HSE06 hybrid DFT predicts that Cd-substituted wurtzite ZnS (50% cation-site substitution) (zero stress, one Zn24Cd24S48 special quasirandom structure (SQS)) (remark: not checked against measurements) has a lattice constant a of 4.000 Å and a lattice constant c of 6.521 Å. HSE06 hybrid DFT gives interstitial H near the interfaces of ZrO2 over SiO2 on Si(001) (0.7 Å into amorphous SiO2 from interface 2, the first SiO2/ZrO2 interface, bonded to 1 O at charge +1 and to 1 Zr at charge -1) (remark: one site in one model; its depth differs with its charge) a net spin moment (charge state -1) of 0.00 μB, a length of the H atom's shortest bond, to Zr (charge state -1) of 1.834 Å and an intrinsic atomic orbital (IAO) charge of the H atom (charge state -1) of -0.28 e. HSE06 hybrid DFT gives Ca on Al's site next to interstitial H in α-Al2O3 [R-3c] (in its lowest form at each charge) (remark: the supercell may bias an open shell's anisotropy; not checked against measurements) a transition level above the valence band top at a hydrostatic volume change of -1.5% (+1/0) of 0.724 eV, a transition level above the valence band top at a hydrostatic volume change of +1.5% (+1/0) of 0.704 eV, a transition level above the valence band top at -2% biaxial strain in the (001) plane (+1/0) of 0.670 eV, a transition level above the valence band top at +2% biaxial strain in the (001) plane (+1/0) of 0.538 eV, a transition level above the valence band top at -1% strain under uniaxial stress along [100] in the most favourable orientation (+1/0) of 0.727 eV and a transition level above the valence band top at +1% strain under uniaxial stress along [100] in the most favourable orientation (+1/0) of 0.704 eV. DFT (PBEsol) gives interstitial fluorine in an amorphous ZrO2 stack between TiN(001) electrodes, enriched by 5.2 O per nm² (d = 2.4 Å from the electrode's outermost plane, interface 1, 8.6×10¹³ cm^-2) (remark: one site in one model; only metastable here; includes a wider rearrangement of the stack; another form of the defect shifts it differently; only its sign was checked against measurements) a shift of the electron barrier (positive if the effective work function rises) of 0.18 eV. LAK on r²SCAN geometries gives an O atom (bonded to 1 In and 2 Ga; 2.75 Å from the defect) at interstitial H (charge -1; as a hydroxyl; nearest metals Ga at 2.3 Å, Zn at 2.4 Å, Zn at 2.5 Å, Zn at 2.6 Å and In at 2.6 Å) in amorphous InGaZnO4 cooled from the melt at 3 K/ps (remark: such values missed their lab check; a learned potential made the glass; it may ionize in a larger cell; metals trap two of the electrons, and in HSE06 such forms are almost never as stable as charge +1) a quadrupole coupling C_Q of ¹⁷O of 4.90 MHz. optB88-vdW//rev-vdW-DF2 gives the reaction Co(Me-amd)2* → Co(CH3NC(CH3)NCH2)(Me-amd)* + H* on Co/Si-terminated CoSi2(110) (Me-amd: N,N'-dimethylacetamidinate) (remark: the same calculation in rev-vdW-DF2 missed its lab check) an activation barrier from the adsorbed reactant of 1.15 eV and an energy of the transition state relative to the gas-phase reactant of -2.35 eV. r²SCAN ΔSCF predicts that the Zr–vacancy complex (Zr_Y–V_Y) in C-type yttrium(III) oxide (charge -2, on the Y site with 6 O at 2.28 Å and the Y site with 6 O at 2.25 to 2.33 Å, atom: O with 1 Zr at 2.08 Å and 2 Y at 2.18 to 2.19 Å, 2.1 Å from the defect) (remark: such values missed their lab check) has a core-level O 1s binding-energy shift (relative to the perfect crystal) of -0.78 eV, an initial-state part of the O 1s shift (relative to the perfect crystal) of -0.72 eV and a final-state (screening) part of the O 1s shift (relative to the perfect crystal) of -0.06 eV. PBEsol on r²SCAN geometries gives the recoil ejection of Mg from the surface of bare MgO(100) slab (Mg recoil at polar 50° from the outward normal, random open azimuth, Mg 0.04 Å below the topmost atom with 5 bonds to surface O atoms, 1.41 nm² slab cell, 0 K) (remark: not checked against measurements) a frozen-atom removal energy (to take neutral Mg far away with every atom frozen) of 10.57 eV. RPBE//rev-vdW-DF2 gives the N2H4* → 2 NH2* reaction on the (211) facet of Ir carrying 1.6 EtCp ligands per nm² (supercell area of 1.82 nm²) (remark: any barrier to entering the layer is left out) an energy of the transition state relative to the gas-phase reactant of -0.61 eV. ωB97M-V/SMD//B3LYP-D4 with 12 explicit outer waters predicts that [Fe(C2H3O2)(OH)(H2O)4] dissolved in water (octahedral, quintet, ligand bound by 1 carboxyl O; ligand, in any protonation state: acetate) (remark: a structure keeps a stray imaginary mode) has a total intrinsic atomic orbital charge on the outer waters of -0.13 e. HSE06 (relaxed in HSE06) gives H_i in a-Sn-Zn-O (Sn:Zn = 1:1) (number of atoms: 155, sample index: 3) (remark: a learned potential made the glass; the activation energy is too high, to judge by measurements on In-Ga-Zn oxides) a long-range migration barrier from the deepest site (charge +1) of 1.16 eV. r2SCAN meta-GGA gives an O atom (bonded to 1 In and 3 Ga; 3.48 Å from the defect) at an O vacancy (charge +2; the missing O was bonded to 1 In and 2 Ga; nearest metals Ga at 1.7 Å, Ga at 2.0 Å, In at 2.5 Å, Ga at 3.0 Å and Ga at 3.0 Å) in non-crystalline In-Ga oxide of metal composition In:Ga = 1:2 (remark: such values missed their lab check; a learned potential made the glass) a quadrupole coupling C_Q of ¹⁷O of 1.63 MHz and a field-gradient asymmetry η of 0.76. r²SCAN+rVV10 predicts that the reaction Se-Se + H2S → Se-SH + H-Se of one molecule with one Se-Se bond in a-GeSe2 (at one 2.36 Å bond picked as typical, with the attacked Se bonded to 1 Ge and 1 Se, and the leaving Se to 1 Se and 1 Ge at an angle of 101° to the bond) (remark: this method missed its lab check on reaction energies; a learned potential made the glass) has a reaction energy (from the free gas and the empty glass, negative if favourable) of 0.23 eV. r²SCAN+rVV10 with HSE06 band edges predicts that a Bi dopant on a Se site (Bi_Se) in alpha-germanium monoselenide [#62] (chemical potentials referenced to the elemental phases) (remark: not checked against measurements) has a formation energy with Fermi level in mid gap of 1.70 eV and a most stable charge with Fermi level in mid gap of -1 e. r²SCAN ΔSCF on HSE06 geometries predicts that a C atom (bonded to 4 Si at 1.84 to 1.93 Å; 2.1 Å from the defect's centre; 2.9 Å into the 4H-SiC from the interface) at interstitial H (charge -1; 1.7 Å into the 4H-SiC from the interface) in a stack of SiO2 on 4H-SiC(1-100) (remark: atoms' shifts narrowly missed their lab check; one small model of the interface) has a core-level C 1s binding-energy shift (relative to the mean line inside the 4H-SiC without the defect) of -0.49 eV. BEEF-vdW on rev-vdW-DF2 geometries gives an ordered monolayer of the carboxylic acid C12H24O2 (R-COOH → RCOO* + ½ H2, R = undecyl) on pristine (111) facet of Al (coverage 4.84 molecules nm⁻², 1 per surface cell) (remark: not checked against measurements) a work function of the uncoated surface of 4.32 eV.